Computed values

Formula	Symmetry	System	Functional	Remark	Result
gaseous WH	-	name: tungsten monohydride	binary-encounter-Bethe (BEB) theory on G0W0 levels//ωB97X-D3(BJ)	not checked against measurements	⟨σ_ion v⟩ for Maxwellian electrons at kT_e = 2 eV 1e-15 m³/s; ⟨σ_ion v⟩ for Maxwellian electrons at kT_e = 3 eV 5.5e-15 m³/s; ⟨σ_ion v⟩ for Maxwellian electrons at kT_e = 5 eV 2.4e-14 m³/s; ⟨σ_ion v⟩ for Maxwellian electrons at kT_e = 10 eV 8.6e-14 m³/s
aqueous Si-Ge scission with F⁻ as the etching species (SiH₂(GeH₃)-GeH₃ cluster for SiGe)	-	2 additional explicit H₂O, etchant at 1 mol L⁻¹, associative reaction path	ωB97M-V/C-PCM//B3LYP-D4	this method missed its lab check; no saddle was found, so a constrained structure stands in for it; in ωB97M-V/SMD it lies below a neighboring minimum, so is no barrier from that side	Gibbs energy at 25 °C of the second transition state, where the silicon–germanium bond breaks, referenced to infinitely separated reactants 46.2 kJ/mol
Y adatom on Co(0001)	-	-	RPBE	the same calculation in r2SCAN+rVV10 missed its lab check on barriers	adatom migration barrier for hopping in the most favorable direction 0.074 eV
quartz (SiO₂)	P3₂21	Zr_Si–Liᵢ pair, charge 0, spin 1/2, about C2 symmetry, nucleus: Zr with 4 O at 1.95 to 2.08 Å, part of the defect and with the most spin	HSE06	hardly checked against measurements for such a metal; much of the isotropic part may be the PAW potential's error; the isotropic part is numerically unsure by about 3 MHz; the orbital term is left out, and may be large; the isotropic part lacks core polarization	a_iso(⁹¹Zr) -242 MHz
reaction Mo(HN(CH3)2)(N(CH3)2)3(NH2)* → Mo(N(CH3)2)3(NH2)* + HN(CH3)2* on Mo/N-terminated β-Mo2N(001)	-	-	harmonic transition-state theory on r2SCAN+rVV10//rev-vdW-DF2	the same calculation in rev-vdW-DF2 missed its lab check on barriers; may include the slab's own magnetism; the barrier may be too low, as DFT didn't follow the whole path	log10 of the forward rate constant in s⁻¹ at 200 °C 6.4; log10 of the forward rate constant in s⁻¹ at 300 °C 7.9; log10 of the forward rate constant in s⁻¹ at 400 °C 8.9; log10 of the site-normalized backward rate constant in s⁻¹ at unit coverages, 300 °C -0.6
gas-phase dissociative ionization e⁻ + ZrCl3(dmae) → ZrCl3⁺ + dmae + 2 e⁻	-	dmae: 2-dimethylaminoethoxo	B2GP-PLYP-D3(BJ)//ωB97X-D3(BJ)	not checked against measurements	reaction threshold energy from thermochemistry at 0 K 13.70 eV
reaction H2O2* → 2 OH* on Rh(111) precovered with 1.9 (MeCp) per nm²	-	in-plane cell area 1.57 nm²	optB88-vdW//rev-vdW-DF2	not checked against measurements	ΔE of reaction with adsorbates at infinite separation -2.79 eV
gas-phase ion-pair formation e⁻ + MoO(NMe2) → MoO⁻ + NMe2⁺ (rearranged) + e⁻	-	-	ωB97M-V//ωB97X-D3(BJ)	not checked against measurements; a ground state's spin is unsure	reaction threshold energy from thermochemistry at 0 K 8.14 eV
W/o-HfO₂/W stack in short circuit ((001)-oriented Pca2_1 film, (110)-oriented metal)	-	8 cation planes thick, bcc W strained to fit the film, abrupt single-domain model, polarization counted from cubic fluorite, with 1/2 O removed for each outermost cation at its top interface	r2SCAN+rVV10	not checked against measurements	polarisation-induced change in mean electron barrier Δφ_n (both interfaces, up state minus down state) -0.51 eV; energy difference between the two polarisation directions (upward minus downward) 0.25 J/m²; bias V_TE on the top electrode for degenerate ±P states (linear approximation) -0.23 V
metal-ferroelectric-metal stack of (111)-oriented Pca2_1 Hf₀.₅Zr₀.₅O₂ and Ir(111) electrodes at zero bias	-	6 cation planes thick, ordered alloy, fcc Ir strained to fit the film, abrupt single-domain model, polarization counted from cubic fluorite, with 1/2 O removed and 1/2 F added for each outermost cation at its top interface	TASK on r2SCAN+rVV10 geometries	not checked against measurements	polarisation-induced change in mean electron barrier Δφ_n (both interfaces, up state minus down state) 0.04 eV
Sn–O bond cleavage by F⁻ in the tin silicate cluster model Sn(OH)₃-OSi(OH)₃ in aqueous solution	-	3 additional explicit waters, etchant concentration 1 mol/L, via initial coordination of the entering group to the metal	r2SCAN-D4/SMD//B3LYP-D4	this method missed its lab check; includes the metal's uptake of water; the metal may hold too few waters; forms with a further bridge, which can be much lower, were left out	relative free energy of the product complex (PC) at 25 °C, with the sum of the isolated reactants set to zero -70.4 kJ/mol
(2×1)-reconstructed Si(100) surface with each dimer atom capped by one F	-	O atom (in CO2; bonded to C) of reacted CO2 (inserted into a surface Si-Si bond), surface coverage 0.85 nm⁻²	HSE06 ΔSCF on r2SCAN+rVV10 geometries	not checked against measurements; other products may be lower; less sure, as electrons probably drifted into a level that the hole pulls down	O 1s binding energy minus that of O bonded to C in gaseous CO₂ -4.13 eV
rock-salt PbSe	-	point defect Nᵢ, at the chemical-potential limit giving the lowest formation energy, Δμ(N) = -1.03 eV (elemental reference)	r2SCAN+rVV10 with HSE06 band edges	a lower state may be missing; not checked against measurements	defect formation energy at the valence band maximum (q = -1) 4.19 eV; defect formation energy at the valence band maximum (q = -2) 5.88 eV; defect formation energy at the valence band maximum (q = -3) 6.00 eV; defect formation energy E^f for a mid-gap Fermi level 3.83 eV
amorphous In-Zn oxide (In:Zn = 2:1)	-	In atom (bonded to 4 O; 2.57 Å from the defect) at interstitial H (charge +1; as a hydroxyl; nearest metals In at 2.6 Å, In at 2.6 Å, In at 2.6 Å, In at 2.7 Å and Zn at 2.8 Å)	r²SCAN	such values missed their lab check, which had only other elements; a learned potential made the glass; includes a lasting rearrangement of the glass; the sign means little, as η is near 1	C_Q (e²qQ/h) of ¹¹⁵In -396 MHz; η (EFG) 1
vacancy-compensated Sr-doped Pca2₁ HfO₂, Sr on 6.25% of cation sites and vacancies on 3.12% of O sites	-	(111) film with ε_xx = ε_yy = 0% in the film plane, one Hf₃₀Sr₂O₆₂ SQS supercell, homogeneous reversal, former spacer layers carrying the polarization afterwards and former polar layers acting as spacers	r2SCAN+rVV10	-	transition-state cell volume normalised by the number of cation sites 33.74 Å^3; theoretical energy band gap (at the transition state) 4.52 eV
HfO₂ (polar orthorhombic, No. 29) doped with Sr and Mo on 6.25% and 6.25% of the cation sites respectively	-	relaxed lattice parameters and positions (zero stress), one Hf₂₈Sr₂Mo₂O₆₄ SQS, no configurational averaging	r2SCAN+rVV10	not checked against measurements	unit-cell parameter a 5.253 Å; b-axis lattice parameter 5.051 Å; cell parameter c 5.077 Å